compound & space group & functional & result \\
\hline
Re5S2Se4Te4 & P3m1 & HSE06 & calculated band gap 0.0 eV \\
Cd3Pb2Se3TeS & Cm & HSE06 & mean distance from the Pb site to its 4 nearest neighbours 3.025 Å \\